First-principles data

compound	space group	system	theory	remark	result	experimental value
Ga4BAs4Sb	R3m	-	DFT-PBEsol	-	calculated band gap 0.00 eV	-
W2VSe4Te2	P3m1, No. 156	-	vdW-DF-cx	-	density of states within about 0.2 eV of the Fermi level 0.253 states/eV per atom; spin polarisation near the Fermi level -17.39 %; largest spin moment on one atom 0.821 μB	-
Ba2YFe3O8	P4/mmm, No. 123	-2.25% (100) biaxial strain	DFT-r2SCAN	doubtful	energy relative to the unstrained cell 7.836 meV/atom	-
PdPt3Se8	R-3, No. 148	-	DFT-HSE06	-	calculated band gap 0.00 eV	-
B1 ScN	-	+1% (001) biaxial strain	DFT-r2SCAN	-	energy relative to the unstrained cell 2.987 meV/atom; mean in-plane stress, positive in tension 4.401 GPa	-
C7H7BrN2S	P-1, No. 2	-	HSE06+D3	-	calculated band gap 4.42 eV	-
HfTi3P2	I4mm	-	DFT-HSE06	-	lowest optical phonon at the zone centre (negative if imaginary) 129.6 cm⁻¹	-
CdOsBr6	R-3, No. 148	-	SevenNet-0 (machine-learned potential)	-	elastic constant C44 7.40 GPa; Poisson's ratio (Hill average) 0.292; longitudinal speed of sound in a polycrystal 2.155 km/s; transverse speed of sound in a polycrystal 1.168 km/s; elastic Debye temperature 124.8 K	-
GeSnC	I-4m2, No. 119	-	DFT-r2SCAN	-	density of states within about 0.2 eV of the Fermi level 0.269 states/eV per atom	-
TiIr3Ga2	P4/mmm, No. 123	under 5 GPa	DFT-PBEsol	doubtful	elastic constant C11 444.2 GPa; elastic constant C12 152.6 GPa	-
CaYPd2As2	P-3m1, No. 164	-	PET-OMat-S (machine-learned potential)	-	energy of formation -1.08 eV/atom	-
TiSnVS6	P-31c, No. 163	-	DFT-HSE06	-	calculated band gap 0.00 eV	-
CrNb4	C2/m, No. 12	-	MACE-MPA-0 (machine-learned potential)	-	lowest optical phonon at the zone centre (negative if imaginary) 109.3 cm⁻¹	-
TaFe4Cd	F-43m, No. 216	-	HISS	-	calculated band gap 0.00 eV	-
Ca2MgAuN	P4/mmm, No. 123	-	SevenNet-l3i5 (machine-learned potential)	-	bulk modulus 59 GPa	-
Ba3PbW2O6F8	P1, No. 1	at the lattice parameters of Ba3CaW2O6F8	DFT-HSE06	-	calculated band gap 4.72 eV	-
Pt7Ni3	C2/m	spins alternating (010) planes	BEEF-vdW	-	net moment 0.00 μB/atom	-
C10H12P2O4	P-1, No. 2	-	PBEsol+D3(BJ)	-	mean electron mass 1.78 m_e	-
CoCu4In	F-43m	-0.8% biaxial strain in the (001) plane	mBEEF	doubtful: the cells may be in different spin or electronic states, so their differences needn't come from the stated change	net moment 0.29 μB/atom	-
S	I4/mmm	-	sX-LDA	-	calculated band gap 0.00 eV	S (orthorhombic, Fddd): band gap = 2.6 eV
β-FeSi2	-	-	GLLB-SC	-	mean electron mass 3.90 m_e	-
AlB4N5	I-4m2	-1% biaxial strain in the (100) plane	HSE06+BSE	-	binding energy of the lowest direct exciton 0.378 eV; refractive index at 589 nm with excitons 2.145	-
Na2ScBiSe2S2	P2/m	+1.5% biaxial strain in the (001) plane, other dimensions held	v2-sregTM	-	onset of strong absorption (10 per μm) 2.465 eV; reflectance at 589 nm 30.27 %; refractive index at 589 nm 3.446; extinction coefficient at 589 nm 0.014; refractive index at 193 nm 1.057; extinction coefficient at 193 nm 1.355	-
Cs3Ag3As2	R-3m, No. 166	-	MACE-MPA-0 (machine-learned potential)	-	volume 34.8 Å³/atom	-
InGaTe3	P61, No. 169	-	DFT-HSE06	-	calculated smallest direct gap 1.776 eV	-
Ag8In	I4/mmm	-	DFT-PBEsol	doubtful	density of states within about 0.2 eV of the Fermi level 0.299 states/eV per atom	-
NiPt6In	P4/mmm, No. 123	-	DFT (LDA)	-	density of states within about 0.2 eV of the Fermi level 1.252 states/eV per atom	-
TaReGe	P-62m, No. 189	at the lattice parameters of TaCrGe	DFT (LDA)	-	calculated band gap 0.00 eV	-
LaCsSeTe	R3m, No. 160	-	BLYP	-	hole mass (harmonic mean over directions) 0.665 m_e; shear modulus (Hill average) 13.86 GPa; Young's modulus (Hill average) 34.84 GPa; elastic constant C11 45.72 GPa; elastic constant C12 14.01 GPa	-
Zr2Co2Ag	P4/mbm, No. 127	-	PET-OMat-S (machine-learned potential)	-	elastic constant C44 48.44 GPa; Poisson's ratio (Hill average) 0.345; longitudinal speed of sound in a polycrystal 4.777 km/s; transverse speed of sound in a polycrystal 2.326 km/s; elastic Debye temperature 305.8 K	-
CeNi	Cmcm	-	MACE-MPA-0 (machine-learned potential)	doubtful: it relaxed to a cell whose proportions differ from the given one's by over 8%	volume 20.5 Å³/atom	-
Ga2CS	P-4m2	-	DFT-r2SCAN	-	energy of formation -0.26 eV/atom	-